formula & symmetry & case & functional & remark & result \\
\hline
Hf2Ti4CN5 & P3m1 & - & DFT-PBEsol & - & room-temperature resistivity 21.6 micro-ohm cm \\
La$_{2}$O$_{2}$Se & P-3m1, trigonal & at 0.5 GPa & PET-OMat-S (machine-learned potential) & - & directionally averaged lattice thermal conductivity κ$_{L}$ at 300 K 7.823 W/mK; lattice thermal conductivity κ$_{⊥}$ (normal to c) at 300 K 8.418 W/mK; c-axis phonon thermal conductivity κ$_{ph}$ at T = 300 K 6.634 W/mK; lattice thermal conductivity (κ$_{xx}$ + κ$_{yy}$ + κ$_{zz}$)/3 at 300 K with one isotope per element 7.950 W/mK \\
Cd$_{2}$S$_{2}$Se$_{3}$Zn$_{3}$ & Imm2, orthorhombic & -2.25% uniaxial strain along [010], other dimensions held & DFT (LDA) & - & theoretical bandgap energy 0.85 eV \\
intermetallic NbTi$_{2}$Ru & P4/mmm, tetragonal & - & WC & doubtful: it includes the strain energy of another functional's geometry & ΔE$_{f}$ -0.35 eV/atom \\
Rb$_{2}$TlI$_{3}$ (rubidium thallium iodide) & Immm, orthorhombic & +0.75% biaxial strain in the (001) plane & PET-OMat-S (machine-learned potential) & - & mean atomic volume 50.4 Å³ per atom \\
Ir$_{4}$NiSi$_{2}$ (iridium nickel silicide) & R-3m, rhombohedral & +4.5% biaxial strain in the (0001) plane, other dimensions held & rev-vdW-DF2 & - & DOS near E$_{F}$ (about ±0.2 eV) 0.673 states/eV per atom \\
ordered Mg$_{0.4}$Zn$_{0.6}$O & I4/mmm, tetragonal & +2% biaxial strain in the (001) plane & PET-OMAD-S+D3(BJ) (machine-learned potential) & - & E$_{strained}$ − E$_{unstrained}$ 6.661 meV/atom; ⟨σ$_{∥}$⟩ (tension positive) 5.357 GPa \\
intermetallic Ba$_{2}$IrCu & R3m, rhombohedral & - & mBEEF & doubtful & average Fermi velocity 2.775 10⁵ m/s \\